Calculated properties

* COS (carbonyl sulfide) (R3m): r²SCAN+D3(BJ) conduction-band effective mass 1.65 mₑ
* Bi₂Sb₂Se₃Te₃ (R3̄m), ordered R3̄m structure with 20% unlike-atom pairs: r²SCAN+D3(BJ) (remark: doubtful: the gap is so narrow that the bands may be inverted) conduction-band effective mass 0.21 mₑ
* ZrO₂ (zirconia) (P4₂/nmc): GLLB-SC conduction-band effective mass 1.03 mₑ
* SrMoO₄ (strontium molybdate) (I4₁/amd): HSE06 conduction-band effective mass 1.12 mₑ
* RaAs₂O₆ (P3̄1m), uniaxial [11̄00] strain of +2.4%, laterally clamped: r²SCAN conduction-band effective mass 0.41 mₑ
* RuBi4Br2 (I4/m): r²SCAN+D3(BJ) (remark: doubtful: the cell's symmetry or starting geometry may have kept it from a lower structure) conduction-band effective mass 0.60 mₑ
* In₂YAgI₆ (R3), cell parameters taken from KYIn₂I₆: HSE06 conduction-band effective mass 1.77 mₑ
* Sr₂Ba₂Se₃Te (I4/mmm), under 2 GPa pressure: LDA conduction-band effective mass 0.33 mₑ
* As₂S₂Se (R3m), biaxial ε∥ = -0.5%, (0001) plane: r²SCAN+D3(BJ) (remark: doubtful) conduction-band effective mass 0.23 mₑ
* Sr2SnO4 (P21/c), +1.6% uniaxial strain along [010], other dimensions held: optB88-vdW conduction-band effective mass 0.39 mₑ
* Al₂In₂B₃N₇ (Imm2): GGA-PBEsol conduction-band effective mass 0.31 mₑ
* C2H6Mg (P21/c): rVV10 conduction-band effective mass 0.47 mₑ
* Pt₃ZrS₈ (P3̄m1): v2-sregTM (remark: doubtful: the gap is so narrow that the bands may be inverted) conduction-band effective mass 0.64 mₑ
* ZnGeO₃ (zinc metagermanate) (P2₁/m): SCAN+rVV10 conduction-band effective mass 0.31 mₑ
* Cs5CuAs2 (R-3m): LDA conduction-band effective mass 0.18 mₑ
* Ag₃AsSe₃ (R3c), ε_biax = +1.5% in the (0001) plane, all other strains zero: mBJ conduction-band effective mass 0.50 mₑ